| Formula | Functional | Remark | Result |
|---|---|---|---|
| substitutional Pd on the Pt site in freestanding 1T-PtSe₂ monolayer | dielectric-dependent range-separated hybrid r2SCAN | - | charge state with the lowest formation energy at midgap EF 0.00 e; upper end of the range of stable charges 0.00 e; q_min (stable charge states) -1 e |
| substitutional In on the Sn site in freestanding 1T-SnS₂ monolayer | r2SCAN+rVV10 | - | charge state with the lowest formation energy at midgap EF -1 e |
| titanium adatom on a free-standing trigonal-prismatic (2H) MoS₂ monolayer | dielectric-dependent range-separated hybrid r2SCAN | - | charge state with the lowest formation energy at midgap EF 0.00 e; upper end of the range of stable charges 2 e; q_min (stable charge states) 0.00 e |
| O substituting for Bi in free-standing monolayer BiOCl | HSE06 | a further charge may be stable | charge state with the lowest formation energy at midgap EF -1 e; upper end of the range of stable charges 2 e; q_min (stable charge states) -2 e |
| substitutional Se on the P site in freestanding single-layer black phosphorus | r2SCAN+rVV10 | - | charge state with the lowest formation energy at midgap EF 0.00 e |
| S atom adsorbed on the surface of a freestanding 1T-HfS₂ monolayer | HSE06 | a charge is only barely stable | charge state with the lowest formation energy at midgap EF 0.00 e; upper end of the range of stable charges 2 e; q_min (stable charge states) -2 e |
| Si on Se's site in free-standing monolayer 2H-MoSe2 | rev-vdW-DF2 | - | charge state with the lowest formation energy at midgap EF 0.00 e |
| interstitial W inside the layer in free-standing monolayer WSe2 (2H) under 4% biaxial tension | rev-vdW-DF2 | - | charge state with the lowest formation energy at midgap EF 0.00 e |